Rh₆Sn₄B in P6₃/mmc, No. 194, r²SCAN geometry by GGA-PBEsol => G/A (ballistic) across (0001) 0.291 ×10¹⁵ S/m², G/A (ballistic) across (101̄0) 0.175 ×10¹⁵ S/m², G/A (ballistic) across (112̄0) 0.176 ×10¹⁵ S/m², G/A (ballistic) across (101̄1) 0.188 ×10¹⁵ S/m²
Lu₅NiPb₃ in P6₃/mcm, No. 193, r²SCAN geometry by LAK => G/A (ballistic) across (0001) 0.406 ×10¹⁵ S/m², G/A (ballistic) across (101̄0) 0.281 ×10¹⁵ S/m², G/A (ballistic) across (112̄0) 0.278 ×10¹⁵ S/m², G/A (ballistic) across (101̄1) 0.356 ×10¹⁵ S/m²
Pd₂Sb in Cmc2₁, No. 36, after r2SCAN structural relaxation, unit cell with a < c < b by LAK => G/A (ballistic) across (001) 0.253 ×10¹⁵ S/m², G/A (ballistic) across (100) 0.282 ×10¹⁵ S/m², G/A (ballistic) across (010) 0.256 ×10¹⁵ S/m², G/A (ballistic) across (110) 0.282 ×10¹⁵ S/m², G/A (ballistic) across (101) 0.275 ×10¹⁵ S/m², G/A (ballistic) across (011) 0.256 ×10¹⁵ S/m²
Pd₂As in Cmc2₁, No. 36, after r2SCAN structural relaxation, unit cell with a < c < b by r2SCAN+SOC => G/A (ballistic) across (001) 0.281 ×10¹⁵ S/m², G/A (ballistic) across (100) 0.298 ×10¹⁵ S/m², G/A (ballistic) across (010) 0.288 ×10¹⁵ S/m², G/A (ballistic) across (110) 0.296 ×10¹⁵ S/m², G/A (ballistic) across (101) 0.294 ×10¹⁵ S/m², G/A (ballistic) across (011) 0.289 ×10¹⁵ S/m²
Y₃Pd₂Si₃ in Cmcm, No. 63, relaxed using the r2SCAN functional, a the shortest axis and c the longest by r²SCAN => G/A (ballistic) across (111) 0.261 ×10¹⁵ S/m²
Zr₆PtSb₂ in P6̄2m, No. 189, r²SCAN geometry by r²SCAN => G/A (ballistic) across (0001) 0.719 ×10¹⁵ S/m², G/A (ballistic) across (101̄0) 0.207 ×10¹⁵ S/m², G/A (ballistic) across (112̄0) 0.207 ×10¹⁵ S/m², G/A (ballistic) across (101̄1) 0.639 ×10¹⁵ S/m²
Pd₅AgP in P4/mmm, No. 123, r²SCAN geometry by LAK => G/A (ballistic) across (001) 0.577 ×10¹⁵ S/m², G/A (ballistic) across (100) 0.518 ×10¹⁵ S/m², G/A (ballistic) across (110) 0.557 ×10¹⁵ S/m², G/A (ballistic) across (101) 0.545 ×10¹⁵ S/m², G/A (ballistic) across (111) 0.554 ×10¹⁵ S/m²
NaAlGe in P4/nmm, r2SCAN structure by r2SCAN+SOC => G/A (ballistic) across (001) 0.0161 ×10¹⁵ S/m², G/A (ballistic) across (100) 0.0814 ×10¹⁵ S/m², G/A (ballistic) across (110) 0.0865 ×10¹⁵ S/m², G/A (ballistic) across (101) 0.0723 ×10¹⁵ S/m², G/A (ballistic) across (111) 0.0807 ×10¹⁵ S/m²
L12 NbRu₃, r²SCAN geometry by GGA-PBEsol => G/A (ballistic) across (001) 1.53 ×10¹⁵ S/m², G/A (ballistic) across (110) 1.53 ×10¹⁵ S/m², G/A (ballistic) across (111) 1.56 ×10¹⁵ S/m²
SrNi₂Sb₂ in I4/mmm, No. 139, r²SCAN geometry by GGA-PBEsol => G/A (ballistic) across (001) 0.565 ×10¹⁵ S/m², G/A (ballistic) across (100) 0.493 ×10¹⁵ S/m², G/A (ballistic) across (110) 0.485 ×10¹⁵ S/m², G/A (ballistic) across (101) 0.512 ×10¹⁵ S/m², G/A (ballistic) across (111) 0.499 ×10¹⁵ S/m²
YRh₃Si₂ in P6/mmm, No. 191, r²SCAN geometry by r²SCAN => G/A (ballistic) across (0001) 0.716 ×10¹⁵ S/m², G/A (ballistic) across (101̄0) 0.252 ×10¹⁵ S/m², G/A (ballistic) across (112̄0) 0.257 ×10¹⁵ S/m², G/A (ballistic) across (101̄1) 0.596 ×10¹⁵ S/m²
MgIr3Si7 in R-3c, r2SCAN structure by HSE => G/A (ballistic) across (0001) 0.265 ×10¹⁵ S/m², G/A (ballistic) across (101̄0) 0.282 ×10¹⁵ S/m², G/A (ballistic) across (112̄0) 0.282 ×10¹⁵ S/m², G/A (ballistic) across (101̄1) 0.286 ×10¹⁵ S/m²
LiNi₂Si in Fm3̄m, No. 225 by TASK (remark: not checked against measurements) => G/A (ballistic) across (001) 1.15 ×10¹⁵ S/m², G/A (ballistic) across (110) 1.20 ×10¹⁵ S/m², G/A (ballistic) across (111) 1.24 ×10¹⁵ S/m², orientation-averaged ballistic conductance per unit area 1.20 ×10¹⁵ S/m²
NbNiP in Pnma, r2SCAN structure, axes b < a < c by GGA-PBEsol => G/A (ballistic) across (001) 0.213 ×10¹⁵ S/m², G/A (ballistic) across (100) 0.186 ×10¹⁵ S/m², G/A (ballistic) across (010) 0.183 ×10¹⁵ S/m², G/A (ballistic) across (110) 0.187 ×10¹⁵ S/m², G/A (ballistic) across (101) 0.207 ×10¹⁵ S/m², G/A (ballistic) across (011) 0.191 ×10¹⁵ S/m²
LuIrSi in Pnma, No. 62, structure optimized with r2SCAN, axes chosen so that c > a > b by r2SCAN+SOC => G/A (ballistic) across (111) 0.231 ×10¹⁵ S/m²
K2Hg7 in P-3m1, r2SCAN structure by GGA-PBEsol => G/A (ballistic) across (0001) 0.292 ×10¹⁵ S/m², G/A (ballistic) across (101̄0) 0.312 ×10¹⁵ S/m², G/A (ballistic) across (112̄0) 0.320 ×10¹⁵ S/m², G/A (ballistic) across (101̄1) 0.324 ×10¹⁵ S/m²